Simulation summary

formula & symmetry & system & functional & result \\
\hline
Bi1 Lu1 O4 & P2/c & - & DFT (PBEsol) & lowest optical phonon at the zone centre (negative if imaginary) 39.20 cm⁻¹ \\
Zr2TaNbO8F2 & P2 & - & PET-OMAD-S (machine-learned potential) & lowest optical phonon at the zone centre (negative if imaginary) 90.57 cm⁻¹ \\
NbNiSn & F-43m & at 4.5 GPa & MACE-MPA-0 (machine-learned potential) & lowest optical phonon at the zone centre (negative if imaginary) 207.2 cm⁻¹ \\
P4 Sn3 & P-43m & - & MACE-MPA-0 (machine-learned potential) & lowest optical phonon at the zone centre (negative if imaginary) 82.44 cm⁻¹ \\
Na1 Rb1 S2 Zn1 & C2/c & - & DFT (r2SCAN) & lowest optical phonon at the zone centre (negative if imaginary) 39.71 cm⁻¹; mean electronic relative permittivity 3.714; long-wavelength refractive index (mean over directions) 1.927 \\
As1 B2 N1 & P-4m2 & at a pressure of 2 GPa & DFT (LDA) & lowest optical phonon at the zone centre (negative if imaginary) 311.4 cm⁻¹ \\
Ag3 Ga1 & Pm-3m & (111)-plane biaxial strain: +1.6%, cell clamped out of plane & DFT (PBEsol) & lowest optical phonon at the zone centre (negative if imaginary) 81.14 cm⁻¹ \\
Ag1 Cs2 I1 & P4/mmm & - & SevenNet-l3i5 (machine-learned potential) & lowest optical phonon at the zone centre (negative if imaginary) 23.89 cm⁻¹ \\
Ga1 Mg1 Ni1 & I4mm & - & DFT (r2SCAN) & lowest optical phonon at the zone centre (negative if imaginary) 175.0 cm⁻¹ \\
Bi1 Ni6 V1 & P4/mmm & (001)-plane biaxial strain: -3%, cell clamped out of plane & SevenNet-0 (machine-learned potential) & lowest optical phonon at the zone centre (negative if imaginary) 84.51 cm⁻¹ \\
Ca1 H1 N1 & Pnma & - & DFT (PBEsol) & lowest optical phonon at the zone centre (negative if imaginary) 139.7 cm⁻¹; mean electronic relative permittivity 4.886; long-wavelength refractive index (mean over directions) 2.211 \\
zinc-blende CdSe & F-43m & -3% biaxial strain in the (110) plane & DFT (PBEsol) & lowest optical phonon at the zone centre (negative if imaginary) 172.3 cm⁻¹ \\
Ag2 Cd1 S1 Se3 Si1 & Cm & (001) in-plane biaxial strain of +2% & DFT (PBEsol) & lowest optical phonon at the zone centre (negative if imaginary) 28.31 cm⁻¹ \\
Al1 B1 N2 & R3m & at a pressure of 6 GPa & DFT (r2SCAN) & lowest optical phonon at the zone centre (negative if imaginary) 317.1 cm⁻¹; mean lattice thermal conductivity at 300 K 36.24 W/(m K); lattice thermal conductivity across the c axis at 300 K 30.91 W/(m K); mean lattice thermal conductivity at 300 K with a single isotope of each element 36.74 W/(m K) \\
ordered Cd0.25Hg0.75Te & I-42m & at a pressure of 2 GPa & DFT (LDA) & lowest optical phonon at the zone centre (negative if imaginary) 13.88 cm⁻¹ \\
Ge1 P1 Pd2 Sr1 & I4mm & - & DFT (PBEsol) & lowest optical phonon at the zone centre (negative if imaginary) 68.72 cm⁻¹; resistivity from phonons at 300 K (in the basal plane) 40.87 μΩ cm; resistivity from phonons at 300 K (along c) 17.99 μΩ cm; electron-phonon coupling constant λ 0.534; electrons' mean free path at 300 K 5.208 nm \\